{"compound": "Pb3Mg5Ba", "space_group": "No. 63", "method": "r2SCAN", "magnetic moment [μB/atom]": 0.00}
{"compound": "ThSc2CaO6", "space_group": "No. 31", "method": "r2SCAN", "magnetic moment [μB/atom]": 0.00}
{"compound": "IrRhEu2", "space_group": "No. 38", "method": "PBE", "magnetic moment [μB/atom]": 3.33}
{"compound": "Hf2SbS5Br", "space_group": "No. 7", "method": "PBE", "magnetic moment [μB/atom]": 0.00}